Simulation summary

Formula; Symmetry; Case; Theory; Substitution energy E_sub [eV]
AgLaOSe; P4/nmm; Ca substituting for Ag, 1 out of 8; DFT-PBEsol; -1.18